First-principles data

tetragonal ordered Hf$_{0.5}$Ti$_{2.5}$Ru$_{2}$ in P4/mmm, No. 123, Mössbauer signal from 99Ru nuclei by DFT-r2SCAN → ⟨δ⟩ relative to Ru metal 0.03 mm/s
La3Ni2Ru4 in P-1, 99Ru Mössbauer spectrum by DFT-r2SCAN → ⟨δ⟩ relative to Ru metal 0.11 mm/s
tetragonal CuRu$_{3}$Y$_{4}$ in P4/mmm, No. 123, Mössbauer signal from 99Ru nuclei by DFT-r2SCAN → ⟨δ⟩ relative to Ru metal -0.10 mm/s
rhombohedral Ru$_{4}$Nb$_{3}$Ge in R$\bar{3}$m, No. 166, Mössbauer signal from 99Ru nuclei by DFT-r2SCAN → ⟨δ⟩ relative to Ru metal -0.22 mm/s
orthorhombic GaRu$_{6}$Ti$_{5}$ in Immm, No. 71, Mössbauer signal from 99Ru nuclei by DFT-r2SCAN → ⟨δ⟩ relative to Ru metal -0.09 mm/s
tetragonal Ir$_{12}$Ru$_{3}$Co in P4/mmm, No. 123, Mössbauer signal from 99Ru nuclei by DFT-r2SCAN → ⟨δ⟩ relative to Ru metal -0.19 mm/s
hexagonal SnRuZr in P$\bar{6}$2m, No. 189, Mössbauer signal from 99Ru nuclei by DFT-r2SCAN → ⟨δ⟩ relative to Ru metal -0.34 mm/s
orthorhombic Ru$_{5}$Ta$_{6}$Ti in Cmmm, No. 65, Mössbauer signal from 99Ru nuclei by DFT-r2SCAN → ⟨δ⟩ relative to Ru metal 0.00 mm/s